Compound, Space group, System, Method, Result
SrGa2SnO6, "R-3, #148", 300 K, r2SCAN, κ_L ∥ a (within one 100 nm grain) 5.1 W m-1 K-1; intragrain lattice thermal conductivity along b for a grain size of 100 nm 5.1 W m-1 K-1; intragrain lattice thermal conductivity along c for a grain size of 100 nm 2.3 W m-1 K-1
Sr(H2PO2)2, "C2/c, #15", -, r2SCAN+rVV10 and r2SCAN, α_e 4.14; electron-polaron binding energy E_b 219 meV; polaronic electron mass 5.5 m_e; hole Fröhlich parameter α_h 5.42; binding energy of the hole polaron 293 meV; mean LO phonon frequency ω_LO 50 meV
Cs3Al2F9, "P63/mmc, #194", -, r2SCAN, Cs root mean square displacement (1D RMSD) at 0 K 0.048 angstrom; Al root mean square displacement (1D RMSD) at 0 K 0.051 angstrom; F root mean square displacement (1D RMSD) at 0 K 0.067 angstrom
In2O3, Pbca, electrons, HSE06+SOC, thermoelectric power at 300 K and a carrier density of 1e+18 cm⁻³ -290 μV K⁻¹; thermoelectric power at 300 K and a carrier density of 1e+19 cm⁻³ -117 μV K⁻¹; thermoelectric power at 300 K and a carrier density of 1e+20 cm⁻³ -31 μV K⁻¹